## amorphous indium gallium zinc oxide with an atomic ratio of In:Ga:Zn = 2:1:2, O atom (neighbours Ga at 1.93 Å (which has 4 O), Zn at 1.98 Å (4 O), Zn at 1.99 Å (5 O), In at 2.17 Å (6 O); 2.52 Å from the defect) at an O vacancy (charge 0; the missing O was bonded to 1 In, 1 Ga and 2 Zn; nearest metals Zn at 1.5 Å, Ga at 1.7 Å, In at 1.9 Å, Zn at 2.6 Å and Zn at 3.6 Å)
LAK with a full core hole on r2SCAN geometries results
remark: such values missed their lab check; a learned potential made the glass
shift of the onset of the O K-edge absorption (relative to the same atom without the defect): -0.41 eV
shift of the centroid of the O K-edge absorption (relative to the same atom without the defect): 0.01 eV

## amorphous InGaZnO$_{4}$ cooled from the melt at 3 K/ps, O atom (of a hydroxyl; neighbours Zn at 1.94 Å (which has 4 O), In at 2.11 Å (5 O); H at 0.990 Å; 0.99 Å from the defect) at interstitial H (charge +1; as a hydroxyl; nearest metals Zn at 2.5 Å, In at 2.6 Å, Ga at 2.9 Å, Zn at 2.9 Å and Zn at 3.1 Å)
r2SCAN with half a core hole results
remark: such values missed their lab check; a learned potential made the glass; includes a lasting rearrangement of the glass
shift of the onset of the O K-edge absorption (relative to the same atom without the defect): 1.56 eV
shift of the centroid of the O K-edge absorption (relative to the same atom without the defect): 1.40 eV

## amorphous In-Ga-Zn oxide (In:Ga:Zn = 10:1:1), O atom (of a hydroxyl; neighbours Zn at 2.08 Å (which has 4 O), In at 2.18 Å (5 O), In at 2.35 Å (6 O); H at 0.985 Å; 0.99 Å from the defect) at interstitial H (charge +1; as a hydroxyl; nearest metals In at 2.5 Å, In at 2.7 Å, Zn at 2.7 Å, In at 2.9 Å and In at 3.1 Å)
LAK with a full core hole on r2SCAN geometries results
remark: such values missed their lab check; a learned potential made the glass
shift of the onset of the O K-edge absorption (relative to the same atom without the defect): 2.41 eV
shift of the centroid of the O K-edge absorption (relative to the same atom without the defect): 0.63 eV

## indium gallium oxide (amorphous, 3 In per 1 Ga), O atom (of a hydroxyl; neighbours In at 2.13 Å (which has 6 O), In at 2.27 Å (6 O), In at 2.30 Å (6 O); H at 1.003 Å; 1.0 Å from the defect) at interstitial H (charge +1; as a hydroxyl; nearest metals In at 2.5 Å, In at 2.7 Å, In at 2.7 Å, In at 2.9 Å and In at 3.0 Å)
LAK with a full core hole on r2SCAN geometries results
remark: such values missed their lab check; a learned potential made the glass; includes a lasting rearrangement of the glass
shift of the onset of the O K-edge absorption (relative to the same atom without the defect): 2.25 eV
shift of the centroid of the O K-edge absorption (relative to the same atom without the defect): 1.22 eV

## amorphous In-Ga-Zn oxide (In:Ga:Zn = 2:1:1), O atom (neighbours Zn at 1.93 Å (which has 4 O), In at 2.09 Å (4 O), In at 2.29 Å (5 O), Zn at 2.42 Å (5 O); 2.71 Å from the defect) at an O vacancy (charge +2; the missing O was bonded to 2 In and 1 Ga; nearest metals In at 2.2 Å, Ga at 2.7 Å, Zn at 2.7 Å, In at 2.7 Å and Zn at 3.0 Å)
r2SCAN with half a core hole results
remark: such values missed their lab check; a learned potential made the glass
shift of the onset of the O K-edge absorption (relative to the same atom without the defect): -0.98 eV
shift of the centroid of the O K-edge absorption (relative to the same atom without the defect): -0.05 eV

## amorphous indium gallium zinc oxide with an atomic ratio of In:Ga:Zn = 4:1:1, O atom (neighbours Ga at 1.96 Å (which has 4 O), In at 2.11 Å (5 O), In at 2.16 Å (5 O), In at 2.65 Å (6 O); 1.96 Å from the defect) at an O vacancy (charge +2; the missing O was bonded to 3 In and 1 Ga; nearest metals In at 2.2 Å, In at 2.3 Å, In at 2.4 Å, Ga at 2.4 Å and In at 3.1 Å)
r2SCAN with half a core hole results
remark: such values missed their lab check; a learned potential made the glass
shift of the onset of the O K-edge absorption (relative to the same atom without the defect): -0.68 eV
shift of the centroid of the O K-edge absorption (relative to the same atom without the defect): -0.60 eV

## amorphous indium gallium zinc oxide with an atomic ratio of In:Ga:Zn = 1:1:2, O atom (neighbours Zn at 1.90 Å (which has 3 O), Zn at 1.98 Å (4 O), Zn at 2.00 Å (4 O), In at 2.24 Å (6 O); 2.55 Å from the defect) at an O vacancy (charge +2; the missing O was bonded to 2 In and 2 Zn; nearest metals Zn at 2.1 Å, In at 2.1 Å, In at 2.5 Å, Zn at 2.7 Å and Zn at 3.3 Å)
r2SCAN with half a core hole results
remark: such values missed their lab check; a learned potential made the glass
shift of the onset of the O K-edge absorption (relative to the same atom without the defect): -0.24 eV
shift of the centroid of the O K-edge absorption (relative to the same atom without the defect): -0.10 eV

## amorphous In-Ga-Zn oxide (In:Ga:Zn = 1:3:6), O atom (neighbours Ga at 1.86 Å (which has 4 O), Ga at 1.86 Å (4 O), Zn at 2.06 Å (4 O); 2.3 Å from the defect) at an O vacancy (charge +2; the missing O was bonded to 1 In, 1 Ga and 1 Zn; nearest metals Ga at 2.3 Å, Zn at 2.4 Å, In at 2.5 Å, Ga at 2.7 Å and Zn at 3.2 Å)
r2SCAN with half a core hole results
remark: such values missed their lab check; a learned potential made the glass
shift of the onset of the O K-edge absorption (relative to the same atom without the defect): 0.51 eV
shift of the centroid of the O K-edge absorption (relative to the same atom without the defect): 0.23 eV

## amorphous In-Ga-Zn oxide (In:Ga:Zn = 4:2:3), O atom (neighbours Zn at 2.00 Å (which has 5 O), In at 2.10 Å (4 O), In at 2.30 Å (5 O), In at 2.31 Å (5 O); 2.6 Å from the defect) at an O vacancy (charge 0; the missing O was bonded to 1 In, 1 Ga and 1 Zn; nearest metals Ga at 1.6 Å, Zn at 1.7 Å, In at 2.3 Å, In at 3.0 Å and Zn at 3.1 Å)
LAK with a full core hole on r2SCAN geometries results
remark: such values missed their lab check; a learned potential made the glass
shift of the onset of the O K-edge absorption (relative to the same atom without the defect): -0.65 eV
shift of the centroid of the O K-edge absorption (relative to the same atom without the defect): -0.15 eV

## indium zinc oxide (amorphous, 1 In per 1 Zn), O atom (of a hydroxyl; neighbours In at 2.12 Å (which has 5 O), In at 2.16 Å (5 O), Zn at 2.46 Å (5 O); H at 1.040 Å; 1.04 Å from the defect) at interstitial H (charge +1; as a hydroxyl; nearest metals Zn at 2.4 Å, In at 2.5 Å, Zn at 2.6 Å, In at 2.7 Å and Zn at 2.7 Å)
r2SCAN with a full core hole results
remark: such values missed their lab check; a learned potential made the glass; includes a lasting rearrangement of the glass
shift of the onset of the O K-edge absorption (relative to the same atom without the defect): 1.53 eV
shift of the centroid of the O K-edge absorption (relative to the same atom without the defect): 1.45 eV

## amorphous indium gallium zinc oxide with an atomic ratio of In:Ga:Zn = 1:1:4, O atom (of a hydroxyl; neighbours Zn at 2.04 Å (which has 5 O), Zn at 2.05 Å (4 O), In at 2.14 Å (5 O); H at 0.991 Å; 0.99 Å from the defect) at interstitial H (charge +1; as a hydroxyl; nearest metals In at 2.5 Å, Zn at 2.5 Å, Zn at 2.5 Å, Zn at 2.7 Å and In at 2.8 Å)
r2SCAN with half a core hole results
remark: such values missed their lab check; a learned potential made the glass; includes a lasting rearrangement of the glass
shift of the onset of the O K-edge absorption (relative to the same atom without the defect): 2.01 eV
shift of the centroid of the O K-edge absorption (relative to the same atom without the defect): 1.38 eV

## amorphous indium gallium zinc oxide with an atomic ratio of In:Ga:Zn = 1:3:2, O atom (neighbours Ga at 1.91 Å (which has 5 O), Zn at 1.94 Å (4 O), Zn at 2.07 Å (4 O), Zn at 2.22 Å (4 O); 3.93 Å from the defect) at an O vacancy (charge 0; the missing O was bonded to 3 In and 1 Ga; nearest metals Ga at 1.7 Å, In at 2.2 Å, In at 2.5 Å, In at 2.6 Å and Zn at 3.1 Å)
r2SCAN with a full core hole results
remark: such values missed their lab check; a learned potential made the glass
shift of the onset of the O K-edge absorption (relative to the same atom without the defect): 0.15 eV
shift of the centroid of the O K-edge absorption (relative to the same atom without the defect): -0.17 eV

## amorphous indium gallium zinc oxide with an atomic ratio of In:Ga:Zn = 2:2:1, O atom (of a hydroxyl; neighbours Ga at 1.89 Å (which has 4 O), In at 2.17 Å (6 O); H at 0.994 Å; 0.99 Å from the defect) at interstitial H (charge +1; as a hydroxyl; nearest metals Ga at 2.4 Å, In at 2.5 Å, Ga at 2.7 Å, Ga at 2.8 Å and In at 3.2 Å)
r2SCAN with half a core hole results
remark: such values missed their lab check; a learned potential made the glass
shift of the onset of the O K-edge absorption (relative to the same atom without the defect): 1.42 eV
shift of the centroid of the O K-edge absorption (relative to the same atom without the defect): 1.42 eV

## Ga$_{2}$O$_{3}$ in the amorphous state, O atom (of those within 4 Å) whose 1s level changes most at an O vacancy (charge 0)
LAK with a full core hole on r2SCAN geometries results
remark: such values missed their lab check; a learned potential made the glass; some sites include a lasting rearrangement of the glass
shift of the onset of the O K-edge absorption (relative to the same atom without the defect, mean over 17 sites): -0.38 eV
shift of the onset of the O K-edge absorption (relative to the same atom without the defect, lowest of 17 sites): -1.17 eV
shift of the onset of the O K-edge absorption (relative to the same atom without the defect, highest of 17 sites): 0.50 eV
scatter (1σ) of the shift of the onset of the O K-edge absorption (over 17 sites): 0.45 eV
shift of the onset of the O K-edge absorption (relative to the same atom without the defect, mean over the 12 sites where it's bonded to 3 Ga): -0.29 eV
shift of the onset of the O K-edge absorption (relative to the same atom without the defect, mean over the 3 sites where it's bonded to 4 Ga): -0.30 eV

## amorphous indium gallium zinc oxide with an atomic ratio of In:Ga:Zn = 3:1:2, O atom (of a hydroxyl; neighbours Zn at 1.94 Å (which has 4 O), In at 2.13 Å (6 O), In at 2.31 Å (5 O); H at 1.046 Å; 1.05 Å from the defect) at interstitial H (charge +1; as a hydroxyl; nearest metals Zn at 2.3 Å, Zn at 2.4 Å, In at 2.6 Å, In at 2.6 Å and In at 2.8 Å)
r2SCAN with a full core hole results
remark: such values missed their lab check; a learned potential made the glass
shift of the onset of the O K-edge absorption (relative to the same atom without the defect): 2.04 eV
shift of the centroid of the O K-edge absorption (relative to the same atom without the defect): 1.18 eV

## amorphous In-Ga oxide (In:Ga = 1:1), O atom (neighbours Ga at 1.87 Å (which has 4 O), In at 2.15 Å (6 O), In at 2.19 Å (6 O); 3.26 Å from the defect) at an O vacancy (charge +2; the missing O was bonded to 1 In and 2 Ga; nearest metals Ga at 1.8 Å, In at 2.3 Å, Ga at 2.7 Å, Ga at 2.8 Å and In at 3.2 Å)
LAK with a full core hole on r2SCAN geometries results
remark: such values missed their lab check; a learned potential made the glass; includes a lasting rearrangement of the glass
shift of the onset of the O K-edge absorption (relative to the same atom without the defect): -1.14 eV
shift of the centroid of the O K-edge absorption (relative to the same atom without the defect): 0.36 eV

## amorphous In-Zn oxide (In:Zn = 1:3), O atom (of a hydroxyl; neighbours Zn at 1.99 Å (which has 4 O), Zn at 2.01 Å (4 O), Zn at 2.02 Å (4 O); H at 0.995 Å; 1.0 Å from the defect) at interstitial H (charge +1; as a hydroxyl; nearest metals Zn at 2.5 Å, Zn at 2.5 Å, Zn at 2.5 Å, Zn at 2.6 Å and Zn at 2.7 Å)
r2SCAN with a full core hole results
remark: such values missed their lab check; a learned potential made the glass
shift of the onset of the O K-edge absorption (relative to the same atom without the defect): 1.94 eV
shift of the centroid of the O K-edge absorption (relative to the same atom without the defect): 1.25 eV

## amorphous indium gallium zinc oxide with an atomic ratio of In:Ga:Zn = 3:1:1, O atom (neighbours Ga at 1.85 Å (which has 4 O), In at 2.15 Å (6 O), In at 2.18 Å (6 O); 3.21 Å from the defect) at an O vacancy (charge 0; the missing O was bonded to 2 In and 1 Ga; nearest metals Ga at 1.6 Å, In at 1.9 Å, In at 2.6 Å, In at 3.5 Å and In at 3.7 Å)
r2SCAN with half a core hole results
remark: such values missed their lab check; a learned potential made the glass; it may ionize in a larger cell
shift of the onset of the O K-edge absorption (relative to the same atom without the defect): -0.42 eV
shift of the centroid of the O K-edge absorption (relative to the same atom without the defect): 0.07 eV

## amorphous In2O3, O atom (neighbours In at 2.10 Å (which has 5 O), In at 2.21 Å (6 O), In at 2.21 Å (6 O); 2.48 Å from the defect) at an O vacancy (charge +2; the missing O was bonded to 3 In; nearest metals In at 2.5 Å, In at 2.7 Å, In at 2.8 Å, In at 2.9 Å and In at 3.6 Å)
r2SCAN with a full core hole results
remark: such values missed their lab check; a learned potential made the glass
shift of the onset of the O K-edge absorption (relative to the same atom without the defect): -0.45 eV
shift of the centroid of the O K-edge absorption (relative to the same atom without the defect): -0.21 eV

## amorphous In-Ga-Zn oxide (In:Ga:Zn = 5:1:3), O atom (neighbours Ga at 1.84 Å (which has 4 O), Ga at 1.91 Å (3 O), In at 2.16 Å (6 O); 3.09 Å from the defect) at an O vacancy (charge 0; the missing O was bonded to 2 In, 1 Ga and 1 Zn; nearest metals Ga at 1.7 Å, Zn at 1.7 Å, In at 2.5 Å, In at 3.0 Å and Ga at 3.5 Å)
r2SCAN with a full core hole results
remark: such values missed their lab check; a learned potential made the glass
shift of the onset of the O K-edge absorption (relative to the same atom without the defect): -0.20 eV
shift of the centroid of the O K-edge absorption (relative to the same atom without the defect): 0.04 eV